BaMgH4(110) surface in Cmcm, 3.9 Å slab by HSE06 -> electron affinity 1.4 eV
Au6CuIn2 in P42/mnm by AM05 -> density of states within about 0.4 eV of the Fermi level 0.249 states/eV per atom
In3Ga3P2Sb4 in Cm, neutral Sb-on-Ga antisite (next to 2 P and 2 Sb), 36-atom cell, from the pure elements by r²SCAN -> defect formation energy 1.1 eV
VWGeSi3 in Amm2 by HSE06 -> density of states within about 0.4 eV of the Fermi level 0.270 states/eV per atom
GdV4Mn3O12 in Im-3, Ni substituting for Mn, 1 in 6 by HSE06 (remark: doubtful: the cell isn't fully relaxed) -> density of states within about 0.4 eV of the Fermi level 0.153 states/eV per atom, spin polarisation near the Fermi level 99.97 %, net spin moment of the cell 49 μB, largest spin moment on one atom 7.015 μB
Ru3RhPt2(11-20) surface in P3m1, 8.1 Å slab by LDA -> work function 5.2 eV
Zr2S3(010) surface in C2/m, 5.4 Å slab by LDA -> density of states within about 0.2 eV of the Fermi level 0.614 states/eV per atom
CrPd9Ag2 in P4/mmm, Ti substituting for Cr, 1 in 4 by GGA-PBEsol (remark: not the ground state) -> lattice constant a 3.900 Å, lattice constant c 11.64 Å, mean distance from the doped site to its 12 nearest neighbours 2.711 Å, change in volume per atom 0.268 %
PdF3(10-10) surface in P321, 6.3 Å slab by LDA -> electron affinity 8.1 eV
rutile GeO2 in P42/mnm, (100) surface, 8.9 Å film by MACE-MPA-0 (machine-learned potential) -> surface energy 0.9 J/m2
MgCu5 in C2/m, (100) surface, 7.8 Å film by r²SCAN -> work function 4.5 eV
CdHgTe2 in P21/c, sheet, N = 2 layers by LDA -> ionization energy 5.3 eV